Crystal; Symmetry; Case; Method; Remark; Result
isolated neutral N–Fe diatomic system; -; lowest electronic state found, relative to the separate atoms; scalar-relativistic CCSD(T); not checked against measurements; "E_int at R = 0.125 Å 8954.9 eV; E_int at R = 0.15 Å 6510.3 eV; E_int at R = 0.2 Å 3713.7 eV; E_int at R = 0.25 Å 2286.8 eV; E_int at R = 0.3 Å 1504.0 eV; E_int at R = 0.35 Å 1043.3 eV"
bare Ru(0001); -; "reaction Hf(NMe2)4 → C8H23HfN4* + H* (by C-H scission; Hf(NMe2)4 = tetrakis(dimethylamido)hafnium) at a full inhibitor layer of butylamine (bound by BuNH2 → C4H10N* + ½ H2; 2.5 per nm²), less one molecule per cell,, 1.57 nm² cell, gas at 10 Pa"; transition-state theory on r2SCAN+rVV10; "not checked against measurements; assumes that the H is carried off; with estimated vibrations"; "log10 of the net turnover frequency in s⁻¹ at 150 °C, neglecting competing reactions 4.1; log10 of the net turnover frequency in s⁻¹ at 250 °C, neglecting competing reactions 4.1; log10 of the net turnover frequency in s⁻¹ at 350 °C, neglecting competing reactions 4.0"
amorphous InGaZnO_x (In/Ga/Zn molar ratio 1/1/4); -; "Zn atom (bonded to 3 O; to 4 O without the defect; 1.69 Å from the defect) at an O vacancy (charge 0; the missing O was bonded to 1 In and 3 Zn; nearest metals Zn at 1.5 Å, Zn at 1.7 Å, Zn at 1.8 Å, In at 2.3 Å and Zn at 3.3 Å)"; LAK on r2SCAN geometries; "such values missed their lab check; a learned potential made the glass"; ⁶⁷Zn quadrupole coupling constant (C_Q) 12.6 MHz
β-Si3N4(0001) with 6.0 NH2 and 6.0 NH per nm², after adsorbing 2.7 HF per nm²; -; removal of one surface atom as NH3(g), 1.50 nm² cell; HSE06//r2SCAN+rVV10; "not checked against measurements; an upper bound"; ΔE_removal at the most favorable site found, with any ligands drawn from the surface 0.31 eV
tetragonal BaTiO3; P4mm; Zn_Ba; r2SCAN with HSE06 band edges; "the perfect host is probably unstable at 0 K; a further charge may be stable"; "highest stable charge q 1 e; lower limit of the stable charge states 0.00 e"
RhI2 adsorbed on Si-terminated MnP-type RhSi(011) (axes b < a < c); -; -; rev-vdW-DF2; -; "sum of net atomic Bader charges over the adsorbate -0.92 e; Δφ on adsorption at 1.58 nm² per adsorbate 0.18 eV; top harmonic vibrational frequency of the adsorbed species 229 cm⁻¹"
cubic Rh; Fm-3m; diffusion of interstitial Cl; r²SCAN; "not checked against measurements; the small cell strains the interstitial, raising its energy; the small cell strains the saddle, raising its energy"; "classical energy barrier to three-dimensional migration (no ZPE) 1.31 eV; migration energy for three-dimensional diffusion including zero-point energy 1.30 eV"
tetragonal Pt8 Ti1; I4/mmm; r2SCAN structure; r²SCAN; -; "ρλ along the a axis at constant λ 7.88 ×10⁻¹⁶ Ω m²; c-axis ρ₀λ figure of merit in the constant-mean-free-path approximation 7.01 ×10⁻¹⁶ Ω m²; resistivity-mean free path product ρλ in the constant-λ approximation (from the orientationally averaged conductivity) 7.57 ×10⁻¹⁶ Ω m²"
a-In-Zn-O (cation ratio In:Zn = 1:1); -; "O atom (bonded to 3 In and 1 Zn; 3.58 Å from the defect) at interstitial H (charge +1; as a hydroxyl; nearest metals Zn at 2.5 Å, Zn at 2.6 Å, Zn at 2.6 Å, Zn at 2.7 Å and Zn at 2.7 Å)"; HSE06 on r2SCAN geometries; "such values missed their lab check; a learned potential made the glass; the structure isn't a minimum in HSE06; includes a lasting rearrangement of the glass"; nuclear quadrupole coupling constant C_Q of ¹⁷O 1.66 MHz
antipolar orthorhombic (Pbca) ZrO2 with Mn on 3.12% of the cation sites and compensating vacancies on 1.56% of the O sites; -; stress-free, one quasi-random Zr31MnO63 cell; HSE06 on r2SCAN+rVV10 geometries; not checked against measurements; ΔE relative to the polar Pca2_1 phase -5.2 meV per formula unit
rutile TiO2–SiO2 with (101) superlattice ordering; -; 2 and 1 cation planes in turn, stress-free, space group P21/c; r2SCAN+rVV10; not checked against measurements; "⟨Ti–X⟩ bond length 1.937 Å; d_min of Ti bonds 1.843 Å; effective coordination number (ECN) of titanium 5.8; largest Ti displacement magnitude u_max from ideal positions 0.18 Å; ⟨Si–X⟩ bond length 1.800 Å; d_min of Si bonds 1.736 Å"
bare RuAl(110); -; "F atom (bonded to Al and Ru of the surface; one of 3 alike) of reacted hexafluorobutadiene (split into 3 × F (on Al and Ru) and C4F3 (on Al and Ru)), coverage 1.00 per nm²"; r2SCAN ΔSCF on r2SCAN+rVV10 geometries; "not checked against measurements; other products may be lower"; "shift in fluorine 1s binding energy, referred to the vacuum level by adding the adsorbate-free surface's work function, from that of C-bonded F lying 1.35 Å from its heavy neighbor in C4F6 vapor -4.75 eV; initial-state part of the F 1s shift (relative to F bonded to C in gaseous C4F6, 1.35 Å from its heavy neighbour, after adding the adsorbate-free surface's work function) -1.28 eV; final-state (screening) part of the F 1s shift (relative to F bonded to C in gaseous C4F6, 1.35 Å from its heavy neighbour, after adding the adsorbate-free surface's work function) -3.47 eV"